DFT results

BeCdNCl [P3m1] (at 5 GPa) was studied in PBEsol, where its wavenumber of the lowest-lying optical phonon at the Brillouin zone centre (negative if imaginary) equals 30.64 cm⁻¹.
Within PET-OMAD-S (machine-learned potential), trigonal PbIrPAs [P3m1] (remark: doubtful: it relaxed to a cell whose proportions differ from the given one's by over 8%) is found to have a volume per atom of 23.7 Å³/atom.
hexagonal WNbS<sub>2</sub>Se<sub>2</sub> [P-6m2] was studied in PBE+D3(BJ), where its D(E) averaged from about 0.2 eV below to about 0.2 eV above E<sub>F</sub> equals 0.475 states/eV per atom.
Measurements on PbI2 (P-3m1) find a band gap of 2.52 eV (bulk crystal). Within rVV10, 6H-PbI2 [P3m1] is found to have a calculated minimum direct band gap of 1.972 eV.
Within PBEsol, tetragonal Cs<sub>2</sub>BaPbCl<sub>6</sub> [P4/mmm] (remark: doubtful: it includes the strain energy of another functional's geometry) is found to have an E<sub>f</sub> of -1.91 eV/atom.
Within PBEsol, hexagonal BaAlGaO<sub>3</sub>Br<sub>2</sub> [P-62c] is found to have an E<sub>f</sub> of -2.18 eV/atom.
In the lab, MnSe (cubic, Fm-3m) shows a density of 5.35 g/cm³. Within PBEsol, rhombohedral MnSe (manganese(II) selenide) [R-3m] is found to have a unit-cell parameter a of 3.751 angstrom, a c-axis length of 9.151 angstrom, a D<sub>calc</sub> of 5.982 g/cm^3 and an avg. NN distance r<sub>NN</sub> of 2.649 angstrom.
Within PBEsol, tetragonal CsTi<sub>2</sub>P<sub>2</sub> [I4/mmm] is found to have a D(E) averaged from about 0.2 eV below to about 0.2 eV above E<sub>F</sub> of 0.610 states/eV per atom.
Within PBEsol, hexagonal NaZn<sub>2</sub> [P6/mmm] (under an applied pressure of 4 GPa) is found to have a D(E) averaged from about 0.2 eV below to about 0.2 eV above E<sub>F</sub> of 0.288 states/eV per atom.
Within PET-OMAD-S+D3(BJ) (machine-learned potential), Zn2PCl [P3m1] is found to have a volume per atom of 20.8 Å³/atom.
tetragonal Sr<sub>2</sub>Cu<sub>3</sub>O<sub>4</sub>Br<sub>2</sub> [I4/mmm] was studied in PBEsol, where its near-E<sub>F</sub> spin polarization equals 10.01 % and its maximum site-projected spin moment equals 0.456 μB.
orthorhombic HfVSe<sub>4</sub> [Cmmm] was studied in PBEsol, where its volume per atom equals 22.8 Å³/atom.
In4AsPSb2 [Pm] was studied in PBE, where its unit-cell parameter a equals 6.328 angstrom, its b equals 4.490 angstrom, its c-axis length equals 9.016 angstrom, its D<sub>calc</sub> equals 5.242 g/cm^3, its avg. NN distance r<sub>NN</sub> equals 2.681 angstrom and its conventional-cell β equals 90.03 °.
Within PET-OMAD-S (machine-learned potential), orthorhombic SnWO<sub>5</sub> [Pmn2<sub>1</sub>] is found to have a volume per atom of 14.1 Å³/atom.
trigonal LaScO<sub>3</sub> (lanthanum scandium oxide) [P3m1] was studied in LAK, where its directional harmonic mean hole mass ⟨1/m<sub>h</sub>*⟩⁻¹ equals 1.937 m_e.
orthorhombic Si<sub>3</sub>GeSn<sub>2</sub> [Imm2] was studied in SevenNet-0 (machine-learned potential) (remark: doubtful: it relaxed to a cell whose proportions differ from the given one's by over 8%), where its volume per atom equals 25.2 Å³/atom.